DFT results

derived from r2SCAN and from the RPA on the volume (on r2SCAN's orbitals) run on Cl₂Cs₂I₄Sn (I4/mmm) finished: RPA contraction = 6.1 %